DFT results

dissociation of adsorbed N2H4 into 2 adsorbed NH2 on Rh(111) at a Cp precoverage of 1.9 nm⁻², 1.57 nm² cell
functional: r2SCAN+rVV10//rev-vdW-DF2
remark: the same calculation in rev-vdW-DF2 missed its lab check on clean surfaces' barriers; the slab's lower magnetic state isn't used
forward activation barrier from the adsorbed reactant: 0.48 eV
reverse activation barrier from the separately adsorbed products: 1.97 eV